Computed values

r2SCAN run on amorphous InGaZnO4, O atom (bonded to 1 In and 2 Zn; 2.53 Å from the defect) at interstitial H (charge -1; as a hydroxyl; nearest metals Zn at 2.4 Å, Ga at 2.6 Å, In at 2.6 Å, In at 2.9 Å and Zn at 3.2 Å) (remark: such values missed their lab check; a learned potential made the glass; it may ionize in a larger cell; metals trap two of the electrons, and in HSE06 such forms are almost never as stable as charge +1; includes a lasting rearrangement of the glass) finished: C_Q (e²qQ/h) of ¹⁷O = 5.49 MHz, asymmetry parameter of the nuclear quadrupole interaction = 0.30